We ran PBEsol on In₂GaBSb₄ (space group Pm) and found that its volume is 28.2 Å³/atom.
We ran SevenNet-0 (machine-learned potential) on ZnHgSeTe (space group R3m) (remark: without LO-TO splitting) and found that its top optical phonon is 161 cm-1.